Calculated properties

Ge(111) surface with each topmost Ge atom bonded to one Br atom, etch step (*Ge)3GeBr + HF(g) → (*Ge)2GeBrF + *GeH (HF breaking the Ge-Ge back bond), periodic slab with a lateral area of 1.25 nm² / HSE06-D3(BJ)//r²SCAN+rVV10 (remark: its k-points omit Γ, so the gap may be too wide; other bonds change too; the product probably lies well above its usual form) / computed HOMO–LUMO gap of the thin slab with the reaction products adsorbed, including surface states 1.79 eV
fluorinated (-111) facet of m-HfO2 (θ_F = 18.3 nm⁻²), surface Hf atom (bonded to 4 O and 4 F; 2.4 Å below the adsorbate-free surface's top heavy atom; one of 3 alike) beside intact adsorbed Ta(NMe2)5, adsorbed at an areal density of 0.76/nm² / r²SCAN on r²SCAN+rVV10 geometries (remark: the surface is metastable, as it has a lower form; a bond of the surface opens; less sure, as electrons probably drifted into a level that the hole pulls down) / final-state partial charge on Hf from Bader analysis, including the charge of the core hole 2.86 e
Na-Y co-doped wurtzite ZnO with 16.7% Na and 16.7% Y on the cation sites, cell and ions relaxed to zero stress, single Zn32Na8Y8O48 SQS cell / HSE06 hybrid DFT (remark: this method missed its lab check) / computed bandgap (counting any defect levels) 2.6 eV
Si(111) surface with each topmost Si atom bonded to one H atom, etch step (*Si)GeHCl2 + H(g) → *Si• + GeH2Cl2(g) (H• breaking the last Ge-Si back bond, from the Ge side), periodic slab with a lateral area of 1.15 nm² / r²SCAN+rVV10 / ZPE correction to E_ads (before reaction) 0.02 eV / ZPE contribution to the overall reaction energy (reactants and products both separated) 0.19 eV
alpha-TeO2 (P41212), Pt on Te's site / DD-RSH-CAM (remark: this charge state isn't settled) / nearest-neighbour Pt–O distance, charge state -1 1.94 Å / off-center displacement of Pt (charge state -1) 0.42 Å / nearest-neighbour Pt–O distance, charge state -2 2.01 Å / off-center displacement of Pt (charge state -2) 0.58 Å / nearest-neighbour Pt–O distance, charge state -4 2.04 Å / off-center displacement of Pt (charge state -4) 0.32 Å
HfSiO4 (I4_1/amd), pair made of Y at the Hf position and an O vacancy, charge -1, atom: Hf with 7 O at 2.09 to 2.26 Å, 2.3 Å from the defect / PBEsol ΔSCF on r²SCAN geometries (remark: such values missed their lab check, which had only other elements; the frozen core may make Hf's shifts 10 to 20% too large) / Hf 4f core-level shift relative to the perfect crystal -0.62 eV
Pd2Si (P-62m), He(i) diffusion, at the highest-energy saddle point for 3D diffusion, He coordinated by 4 Pd and 1 Si / r2SCAN meta-GGA / minimum He-Pd distance 1.94 Å / minimum He-Si distance 2.22 Å / He offset from the nearest ideal Pd position 1.64 Å / helium hopping distance 3.53 Å
amorphous Ga-Zn oxide (Ga:Zn = 1:1), O atom (bonded to 1 Ga and 3 Zn; 3.22 Å from the defect) at an O vacancy (charge 0; the missing O was bonded to 1 Ga and 2 Zn; nearest metals Ga at 1.5 Å, Zn at 1.6 Å, Zn at 1.7 Å, Zn at 3.5 Å and Zn at 3.6 Å) / HSE06 on r²SCAN geometries (remark: such values missed their lab check; a learned potential made the glass) / C_Q (e²qQ/h) of ¹⁷O 3.75 MHz
zinc blende BN, pair made of Be at the B position and a N vacancy, charge -1, spin 1/2, about Cs symmetry, nucleus: Be with 3 N at 1.67 to 1.70 Å, part of the defect, 2.48 Å from the atom with the most spin / HSE06 hybrid DFT / integrated p spin density inside the atomic PAW sphere -0.001 electrons
wurtzite BeO, O vacancy, spin-polarized, total moment 0 μB at charge state +2 and 1 μB at charge state +1 / r2SCAN meta-GGA / offset ΔQ of the potential energy curve minima for charge states +2 and +1 1.80 amu^½ Å / maximum atomic displacement between charge states +2 and +1 0.37 Å
the reaction Si2Cl6* → 2 SiCl3* on Co/Si-terminated CoSi(100) precovered with 3.4 CO per nm², 1.17 nm² cell / harmonic transition-state theory on rev-vdW-DF2 (remark: this method missed its lab check on clean surfaces' barriers; any barrier to entering the layer is left out; only an estimate, as no saddle converged; may be too fast, as any rise to the separated fragments isn't counted) / log10 γ (reaction probability per gas-phase collision with the surface, no blocking by the layer, 300 °C) -3.3
θ-Al2O3 (C2/m), pair made of Hf at the Al position and an Al vacancy, charge -1, spin 1/2, on the Al site with 4 O at a mean 1.77 Å and the Al site with 6 O at a mean 1.93 Å, about Cs symmetry, nucleus: Al with 6 O at 1.84 to 1.97 Å, part of the defect, 3.48 Å from the atom with the most spin / DD-PBE0 on HSE06 geometries (remark: the isotropic part lacks core polarization) / ²⁷Al Fermi contact coupling A_iso -0.25 MHz / b(²⁷Al) = (A_∥ − A_iso)/2 0.47 MHz
pristine (110) surface of rutile SnO2, ordered monolayer of the carboxylic acid C7H6O2 (R-COOH → RCOO* + H*, R = phenyl, H* on a surface anion), grafting density 3.11 molecules/nm², 2 per simulation cell / r²SCAN+rVV10 on rev-vdW-DF2 geometries (remark: this kind of calculation missed its lab check; sensitive to the slab's thickness; such changes were mostly too negative) / work function shift relative to the uncoated surface, from the vacuum potential step in the absence of band bending -2.29 eV
freestanding (001)-oriented monoclinic Hf0.5Zr0.5O2 (P21/c) thin film with a thickness of 6 cation layers, Hf and Zr in alternate planes, 2×1 cell, bare, doped with 1 Y for Hf and 1 interstitial H per 53 Å² cell, dopants in the middle layers / LDA on r²SCAN+rVV10 geometries (remark: not checked against measurements; its sign can depend on which middle layer the dopants took) / change in the vacuum-level step ΔE_vac due to doping (high-E_vac minus low-E_vac surface, labeled before doping) -0.26 eV
(10-14) surface of FeCl2, reaction Fe* + pyridine(g) → Fe(py)* (py = pyridine) at a top Fe atom (originally bonded to 5 Cl), lateral cell area of 1.50 nm² / rev-vdW-DF2//r²SCAN+rVV10 (remark: not checked against measurements; its electronic state is in doubt) / ΔE_rxn for the ligand-uptake step -1.11 eV
V_O near the Si2N2O/Si(001) interface, 0.3 Å from interface 1 in a-Si2N2O, coordinated by 2 Si / r2SCAN meta-GGA (remark: one site in one model; one charge is only metastable; includes a wider rearrangement of the stack; the carrier is trapped on other atoms nearby; the same calculation in HSE06 missed its lab check) / E_t − E_v (+1/0), Si -0.16 eV
monoclinic P21/c ZrO2 co-doped with Si (3.12%) and Ti (3.12%) on the cation sublattice, cell and ions relaxed to zero stress, single Zr30SiTiO64 SQS cell / r²SCAN+rVV10 (remark: not checked against measurements; the polar phase is strongly distorted) / energy relative to the polar orthorhombic Pca2_1 phase -30.0 meV per formula unit
pristine Rh(111) slab, band of the in-plane vibration of H bonded to three Rh (the higher in wavenumber of 2 such; one mode per cell) at the reacting site before the step OMe* + H* → MeOH (earlier: MeOH dissociates at a bond to H), lateral cell size 1.0 nm² / DFT (PBEsol) (remark: such values missed their lab check in r2SCAN+rVV10) / ν̃_harm 864 cm^-1
third activated complex of the reaction in which HF splits the zirconium–oxygen bond of Zr(OH)3-OZr(OH)3 (a cluster mimicking ZrO2) in aqueous solution, 6 further explicit waters, etchant at 1 mol/L, a path on which the metal first binds the new group; at this point: 2 H transfers / ωB97M-V/SMD//B3LYP-D4 / WBI(Zr–O_leaving) 0.32 / IAO charge on the central Zr atom 1.78 e / IAO charge on the leaving O -0.76 e
In-Zn-O in the amorphous phase (In:Zn at. ratio 1:5), Zn atom (bonded to 5 O; 3.86 Å from the defect) at interstitial H (charge +1; as a hydroxyl; nearest metals Zn at 2.2 Å, Zn at 2.4 Å, Zn at 2.6 Å, Zn at 2.7 Å and In at 2.8 Å) / r2SCAN meta-GGA (remark: such values missed their lab check; a learned potential made the glass) / ⁶⁷Zn NMR quadrupolar coupling parameter C_Q 18.8 MHz / η_Q 0.45
dissociation of MoO(acac)* into Mo(acac)* and O* on Mo(321), acac: acetylacetonate / rev-vdW-DF2 (remark: this method missed its lab check) / barrier height from the adsorbed reactant to the transition state 0.88 eV
substitutional Cl–V_Al pair diffusion along the Σ3 (111)[1-10] symmetric tilt grain boundary in CsCl-type RhAl / r2SCAN meta-GGA (remark: not checked against measurements) / migration energy barrier in the [1-10] direction 1.84 eV / migration energy barrier in the [11-2] direction 1.84 eV / minimum migration barrier over directions, relative to the bulk value -0.45 eV / migration barrier in the easiest direction minus the bulk's, plus the segregation energy -2.31 eV
Al3Ru2 (I4/mmm), Sb at the Al position, energetically preferred site among the inequivalent ones / r2SCAN meta-GGA (remark: not checked against measurements) / defect formation energy of dissolved Sb, chemical potentials fixed by bulk Sb and bulk Al 1.29 eV
breaking of the Si-N bond of the SiN_x model cluster Si(NHSiH3)2(OH)-NHSiH3 by the H3PO4/H3O⁺ pair in water, 1 M pre-complexed etchant, +3 explicit H2O, associative route / LC-ωPBE-D3(BJ)/SMD//B3LYP-D4 (remark: this method missed its lab check) / relative Gibbs energy of TS3 (Si-N scission, 25 °C, separated reactants = 0) 7.9 kJ mol⁻¹ / relative Gibbs energy of the post-reaction complex (25 °C, separated reactants as zero) -29.9 kJ mol⁻¹